Calculated properties

BaMgCu2P2 (space group P-3m1) (-0.5% biaxial strain in the (11-20) plane) was studied in DFT-r2SCAN, where its strain along the (11-20) plane normal equals 0.271 %.
IGZO (space group R3m, #160) (-1% (11-20) biaxial strain) was studied in DFT-r2SCAN, where its strain along the (11-20) plane normal equals 1.083 %.
Within DFT-r2SCAN, AlInN2 (space group P3m1, #156) (+1% (11-20) biaxial strain) is found to have a strain along the (11-20) plane normal of -0.725 %.
Within DFT-r2SCAN, AsGaIn5P5 (space group P3m1, #156) (+2% (11-20) biaxial strain) is found to have a strain along the (11-20) plane normal of -1.235 %.
Within DFT-r2SCAN, Al6AsP2Sb3 (space group P3m1, #156) (-3% (11-20) biaxial strain) is found to have a strain along the (11-20) plane normal of 2.215 %.
germanium nitride (space group P31c, #159) (+3.6% (11-20) biaxial strain) was studied in DFT-r2SCAN, where its strain along the (11-20) plane normal equals -2.458 %.
Within DFT-HSE06, CdO4Zn3 (space group R3m, #160) (-0.8% (11-20) biaxial strain) is found to have a strain along the (11-20) plane normal of 0.823 %.
Within DFT-r2SCAN, MgLaCuP2 (space group P3m1) (-2.4% biaxial strain in the (11-20) plane) is found to have a strain along the (11-20) plane normal of 1.645 %.
Within DFT-HSE06, 15R-silicon carbide (+0.8% (11-20) biaxial strain) is found to have a strain along the (11-20) plane normal of -0.248 %.
Within DFT-r2SCAN, LiNbO3-type ZnSnO3 (space group R3c) (+3% biaxial strain in the (11-20) plane) is found to have a strain along the (11-20) plane normal of -2.536 %.